otherwise H-covered Si(001)-2×1, band of the Si-Cl stretch of Cl bonded to Si (mixed with the antisymmetric Si-C stretch of C bonded to four Si; skeletal bend at C bonded to four Si; the higher in wavenumber of 2 such; one mode per cell) at the reacting site after the step SiH2Cl2(g) → SiH2Cl* + Cl* (at the two atoms of one dimer (bare Si and bare C)), 2.4 nm² cell; DFT-PBEsol (remark: the product may have lower forms); ω_harm 584 1/cm
beta-trisilicon tetranitride (P63/m), Al-for-Si substitution adjacent to H in an interstitial position, charge -1, spin 1/2, about Cs symmetry, nucleus: Si with 4 N at 1.73 to 1.74 Å, 2.74 Å from the atom with the most spin; DFT-HSE06 (remark: this charge is never the stable one; the isotropic part lacks core polarization); ²⁹Si A-tensor principal component of least magnitude -1.57 MHz; ²⁹Si A-tensor principal component of second-largest magnitude -1.69 MHz; ²⁹Si principal hyperfine coupling constant of largest magnitude -3.06 MHz
hydroxylated monoclinic HfO2(-111), with 2.3 terminal OH and 2.3 bridging OH per nm², reaction O-H* + AlCl3 → O-AlCl2* + HCl (first ligand exchange), 1.31 nm² cell; HSE06-D3(BJ)//r2SCAN+rVV10 (remark: other bonds change too; the saddle covers only part of the step; the saddle may be that of another motion); computed thin-slab band gap including surface states at the transition state 5.64 eV
gaseous SiH3CHCH2SiH3; ωB97M-V//ωB97X-D3(BJ) (remark: not checked against measurements); adiabatic electron affinity (AEA) 1.04 eV
h-boron nitride, N monovacancy adjacent to H in an interstitial position, at the measured lattice, charge -1, spin 1/2, about Cs symmetry, nucleus: B with 3 N at 1.42 to 1.46 Å, 2.62 Å from the atom with the most spin, mean of 2 alike; r2SCAN on HSE06 geometries (remark: in a test radical the isotropic part was over 25% off the all-electron value); ¹¹B Fermi contact term A_iso 2.91 MHz; A_dip(¹¹B) (A∥ = A_iso + 2A_dip) 1.23 MHz
a-Al2O3/a-In3GaZn2O8 interface with a nearby oxygen vacancy, 4.2 Å into the amorphous Al2O3 from interface 2, at a site bonded to 3 Al; TASK (remark: one site in one model; one charge is only metastable; the same calculation in HSE06 missed its lab check); (+1/0) charge transition level above the VBM of amorphous In3GaZn2O8 2.86 eV
intermediate in the aqueous oxidation of the Si-Si bond of Si(SiH3)(PH2)(OH)-SiH3 (a cluster model of silicon with phosphorus) by H2O2, 3 further explicit waters, etchant at 1 mol/L, multistep oxidation; at this point: adduct; B3LYP-D4/C-PCM; Si(central)–Si(leaving) bond length 2.434 Å
bond scission of adsorbed Al(C2H5)2F that gives Al(C2H5)F* and C2H5* on the Al-terminated (100) surface of RuAl; rev-vdW-DF2 (remark: this method puts whole depositions too far uphill); reaction energy at infinite separation of the adsorbed species 0.42 eV
Me-amd* + HCOOH* → HMe-amd* + HCOO* on the Rh(111) surface, HMe-amd: N,N'-dimethylacetamidine, Me-amd: N,N'-dimethylacetamidinate; rev-vdW-DF2 (remark: not checked against measurements); reaction energy at infinite separation of the adsorbed species -0.57 eV
H interstitial in amorphous In-Ga-Zn-O (In:Ga:Zn = 3:1:2), Fermi level at the conduction band minimum, against ½H2; DD-PBE0 (remark: a learned potential made the glass; the activation energy is too high, to judge by measurements); sample-to-sample σ of the lowest-site formation energy plus long-range migration barrier, q = +1 0.15 eV
amorphous In-Ga-Zn oxide (In:Ga:Zn = 1:1:2), Zn atom (bonded to 4 O; 3.38 Å from the defect) at an O vacancy holding one H (charge -1; as H on metal; the missing O was bonded to 1 In, 1 Ga and 2 Zn; nearest metals Zn at 2.0 Å, Ga at 2.0 Å, In at 2.1 Å, Zn at 2.3 Å and Zn at 3.4 Å); LAK on r2SCAN geometries (remark: such values missed their lab check; a learned potential made the glass; it may ionize in a larger cell; metals trap two of the electrons, and in HSE06 such forms are almost never as stable as charge +1); ⁶⁷Zn C_Q 25.6 MHz
bare W(110) surface, HfCl4 adsorbed on a full inhibitor layer of HCOOH (bound by HCOOH → CHO2* + ½ H2; 7.4 per nm²), 1.48 nm² cell; transition-state theory on r2SCAN+rVV10 (remark: not checked against measurements; with estimated vibrations); Ea(molecular desorption, 250 °C) in the Arrhenius rate law 1.58 eV; base-10 logarithm of the Arrhenius A factor for non-dissociative desorption in s⁻¹ at 250 °C 18.3; log10 of the molecular desorption rate constant in s⁻¹ at 150 °C -0.5; log10 of the molecular desorption rate constant in s⁻¹ at 250 °C 3.1; log10 of the molecular desorption rate constant in s⁻¹ at 350 °C 5.5
aqueous-phase [CeBr(H2O)8]2+, tricapped trigonal prismatic, doublet; B3LYP-D4/C-PCM with 12 explicit outer waters; mean bond length ⟨Ce–Br⟩ 3.283 Å; mean Ce–O(aqua) distance 2.604 Å; number of H-bonds donated to outer-shell waters 11; H-bond count with outer waters (solute as acceptor) 4
B2 PdCu (Pm-3m), (110) top surface, current along [001], single crystal with fully diffuse surfaces; r2SCAN + a Boltzmann size-effect model (remark: not checked against measurements; its bulk resistivity comes from a calculation that missed its lab check); resistivity of a 5 nm wide square wire at 295 K 29.8 μΩ·cm; resistivity of a 10 nm wide square wire at 295 K 17.3 μΩ·cm; resistivity of a 20 nm wide square wire at 295 K 10.7 μΩ·cm
gas-phase ion-pair formation e⁻ + MoCl2(OEt) → MoCl(OEt)⁺ + Cl⁻ + e⁻; ωB97M-V//ωB97X-D3(BJ) (remark: not checked against measurements); thermodynamic energy threshold E_thr at 0 K 7.99 eV
amorphous Ga2O3, O atom (bonded to 4 Ga; to 3 Ga without the defect; 2.63 Å from the defect) at an O vacancy holding one H (charge -1; as H on metal; the missing O was bonded to 3 Ga; nearest metals Ga at 1.6 Å, Ga at 1.6 Å, Ga at 2.1 Å, Ga at 3.3 Å and Ga at 3.4 Å); DFT-r2SCAN (remark: such values missed their lab check; a learned potential made the glass; metals trap two of the electrons, and in HSE06 such forms are almost never as stable as charge +1); ¹⁷O QCC (C_Q) -3.16 MHz; quadrupolar asymmetry 0.63
Ru2Al3 (I4/mmm), antisite disorder, long-range order parameter 0.00, where 1 is ordered and 0 random; DFT-PBEsol (remark: run without spin, though such a defect may be magnetic; the lattice partly rebuilt itself on relaxing; a cell changed shape, which a film might not allow); DOS at EF 0.54 states/(eV atom); ΔE per atom with respect to the ideal crystal 0.320 eV/atom
neutral aqueous hydrolysis of SiHF2–GeH3 (a cluster mimicking SiGe) at the Si–Ge bond, 3 further explicit waters, in pure water, associative path; PBE0-D3(BJ)/SMD//B3LYP-D4 (remark: this method missed its lab check); free energy of the pre-reaction complex with respect to the isolated reactants at 25 °C 22.6 kJ mol⁻¹; ΔG(separated reactants → TS1) for Si-O formation with 2 H transfers at 25 °C 43.2 kJ mol⁻¹; ΔGIM relative to the sum of the isolated reactants (adduct intermediate, T = 25 °C) 23.6 kJ mol⁻¹; ΔG(TS2, Si–Ge cleavage + 2 H transfers) vs. separated reactants at 25 °C 65.1 kJ mol⁻¹; Gibbs free energy change from the separated reactants to the product complex at 25 °C -77.8 kJ mol⁻¹
monoclinic GaAl7N8 (Cm), Ru-for-Ga substitution, an ordered alloy; DD-RSH-CAM; FWHM at room temperature of the luminescence from hole capture by a centre of charge 0 0.62 eV
the gas-phase dissociative electron attachment e⁻ + HfH3Cl → HfH3⁻ + Cl; B2GP-PLYP-D3(BJ)//ωB97X-D3(BJ) (remark: not checked against measurements; a ground state's spin is unsure); thermodynamic energy threshold E_thr at 0 K 5.14 eV
OH-functionalized amorphous SiO2 at 4.1 OH/nm², etch step (*O)2SiF2 + CH2F2(g) → (*O)SiF3 + *OCH2F (CH2F2 breaking the Si-O back bond; once the site has reacted with 1 HF), at the Si that starts bonded to F at 1.57, F at 1.58, O at 1.60 and O at 1.61 Å, whose 1.61 Å bond breaks, 1.45 nm² cell; transition-state theory on HSE06-D3(BJ)//r2SCAN+rVV10 with a CCSD(T) cluster correction (remark: r2SCAN+rVV10 missed its lab check on barriers; one patch of a glass that a learned potential made; one site of one small amorphous model; the surface is metastable, as it has a lower form); log₁₀ of the barrier-crossing rate (s⁻¹ per free site) from the gas phase at 25 °C and 1 Torr -36.0; log₁₀ of the barrier-crossing rate (s⁻¹ per free site) from the gas phase at 250 °C and 1 Torr -20.0; log₁₀ of the barrier-crossing rate (s⁻¹ per free site) from the gas phase at 600 °C and 1 Torr -11.3; log₁₀ of the surface reaction rate constant k (s⁻¹) from the adsorbed state at 25 °C -32.2; log₁₀ of the surface reaction rate constant k (s⁻¹) from the adsorbed state at 250 °C -13.5; log₁₀ of the surface reaction rate constant k (s⁻¹) from the adsorbed state at 600 °C -3.5
gas-phase ligand exchange between CuCl and BH3 to form CuH and BH2Cl; ωB97X-D3(BJ); ΔrS(298 K, 1 bar) 5.0 J/(mol K); ΔZPE of reaction -4.4 kJ mol⁻¹
p(2×1)-O/Mo(110) (0.5 ML, threefold hollow), surface Mo atom (bonded to 2 O, H and 10 Mo, and to C of the adsorbate; 1.1 Å below the adsorbate-free surface's top heavy atom) beside intact adsorbed MgCp2, coverage 0.89 per nm²; PBEsol ΔSCF on r2SCAN+rVV10 geometries (remark: its lab check passed, but had no case like this; partly dissociated, with a bond stretched by over 18%); Mo 3d5/2 binding energy (referenced to the Fermi level, calibrated to one measured line) 228.33 eV; XPS chemical shift of Mo 3d5/2 from the substrate component 0.43 eV
aqueous cleavage of the B-O bond of [BF3-OH]⁻ by HF with H3O⁺, 3 further explicit waters, etchant at 1 mol/L, its parts already together, direct path with no adduct; ωB97M-V/SMD//B3LYP-D4 (remark: this method missed its lab check); electronic energy ΔE of the prereaction complex referenced to the free reactants -58.9 kJ mol⁻¹; electronic energy of the transition state relative to the separated reactants (B-F forms, B-O breaks and H transfer) 33.4 kJ/mol; electronic energy of the exit-channel complex relative to the separated-reactant asymptote -86.2 kJ mol⁻¹
excess Ge atom in non-crystalline SiO2, charge +2, Fermi level at mid-gap, mean over cells' lowest sites; r2SCAN+rVV10 on r2SCAN geometries (remark: not checked against measurements; a learned potential made the glass); insertion energy relative to bulk Ge 3.65 eV; solution energy (atomic Ge reference) -0.41 eV
a-Ta2O5 with an OH site density of 4.7 sites/nm², tricarbonyl(trimethylenemethane)ruthenium adsorbed on a full inhibitor layer of (dimethylamino)trimethylsilane (bound by SiMe3(NMe2) + H* → SiC3H9* + C2H7N; 3.9 per nm²), 1.27 nm² cell; transition-state theory on ωB97M-V//r2SCAN+rVV10 (remark: not checked against measurements; one patch of a glass that a learned potential made; the slab has a lower form; with estimated vibrations); log10 of the molecular desorption rate constant in s⁻¹ at 150 °C 11.4; log10 of the molecular desorption rate constant in s⁻¹ at 250 °C 12.6
an isolated pair of neutral Te and Xe atoms, lowest electronic state found, head-on collision, by centre-of-mass energy; scalar-relativistic Hartree-Fock (remark: not checked against measurements); apsis of the collision at 1000 eV 0.754 Å; apsis of the collision at 3000 eV 0.538 Å
gas-phase dissociation ZrF2(NMe2)2⁺ → ZrF2(NMe2) + NMe2⁺; ωB97M-V//ωB97X-D3(BJ) (remark: not checked against measurements; a ground state's spin is unsure; the ion is taken intact, though it has a lower isomer); 0 K dissociation energy 4.91 eV
hexagonal carborundum (P63mc), H interstitial at the Si-core 90° basal Shockley partial dislocation, 4H polytype, Burgers vector 1/3⟨1-100⟩, line along ⟨11-20⟩, glide plane (0001), core structure: glide set, with the double-period reconstruction, one defect per 12.3 Å of line; HSE06 on r2SCAN geometries (remark: not checked against measurements); lowest-formation-energy charge state in the dislocation core, EF at midgap 1 e; equilibrium charge state q in the bulk for EF = E_VBM + Eg/2 1 e; +1/-1 charge-state transition energy at the dislocation core, referenced to the bulk valence band edge 2.09 eV; charge transition level ε(+1/-1) in the bulk, relative to the VBM 1.77 eV
AlN (wurtzite), B content 12.5% of cation sites, stress-free, one quasi-random Al42B6N48 cell; r2SCAN+rVV10; crystal density 3.317 g/cc; effective polar phonon wavenumber perpendicular to c 663 1/cm; effective polar phonon frequency along c 618 1/cm
gas-phase dissociative ionization e⁻ + W(CO)4(NCMe) → W(CO)3(NCMe)⁺ + CO + 2 e⁻, NCMe: acetonitrile; ωB97M-V//ωB97X-D3(BJ) (remark: not checked against measurements; far from the other functionals); thermodynamic energy threshold E_thr at 0 K 8.39 eV
the aqueous equilibrium [Sn(OH)4(H2O)2] + NH2OH ⇌ [Sn(NH2OH)(OH)4(H2O)] + H2O, ligand, in any protonation state: hydroxylamine; ωB97M-V/C-PCM//B3LYP-D4 with no outer waters (remark: not checked against measurements, and ωB97M-V/SMD's mean absolute error on binding constants is 8.1 log units); common logarithm of the reaction equilibrium constant at 25 °C 3.2